Computed values

A Zn atom (bonded to 3 O; 3.06 Å from the defect) at an O vacancy holding one H (charge -1; as H on metal; the missing O was bonded to 1 In and 2 Ga; nearest metals Ga at 1.6 Å, Ga at 1.8 Å, In at 2.3 Å, Zn at 3.2 Å and Zn at 3.2 Å) in low-density amorphous structure of InGaZnO4 at 4.75 grams per cubic centimetre was studied in LAK on r2SCAN geometries (remark: such values missed their lab check; a learned potential made the glass; metals trap two of the electrons, and in HSE06 such forms are almost never as stable as charge +1), where its quadrupole coupling C_Q of ⁶⁷Zn equals 49.0 MHz.
Within LAK on r2SCAN geometries, a Zn atom (bonded to 4 O; 3.78 Å from the defect) at an O vacancy holding one H (charge +1; as H on metal; the missing O was bonded to 1 In and 3 Zn; nearest metals Zn at 2.0 Å, Zn at 2.0 Å, In at 2.4 Å, Zn at 2.4 Å and Zn at 3.2 Å) in a-In-Zn-O (cation ratio In:Zn = 1:3) (remark: such values missed their lab check; a learned potential made the glass) is found to have a quadrupole coupling C_Q of ⁶⁷Zn of -12.6 MHz.
Within LAK on r2SCAN geometries, a Zn atom (bonded to 5 O; 3.81 Å from the defect) at an O vacancy holding one H (charge -1; as H on metal; the missing O was bonded to 2 Ga and 1 Zn; nearest metals Ga at 1.8 Å, Zn at 2.0 Å, Ga at 2.4 Å, Zn at 2.5 Å and Zn at 3.1 Å) in amorphous phase of In-Ga-Zn-O with 1:3:6 cation stoichiometry (remark: such values missed their lab check; a learned potential made the glass; it may ionize in a larger cell; metals trap two of the electrons, and in HSE06 such forms are almost never as stable as charge +1) is found to have a quadrupole coupling C_Q of ⁶⁷Zn of 20.6 MHz.
A Zn atom (bonded to 4 O at 1.95 to 2.06 Å) in amorphous In-Ga-Zn oxide (In:Ga:Zn = 1:1:4) (defect-free, quenched sample 1) was studied in LAK on r2SCAN geometries (remark: such values missed their lab check; a learned potential made the glass; the sign means little, as η is near 1), where its quadrupole coupling C_Q of ⁶⁷Zn equals 11.7 MHz.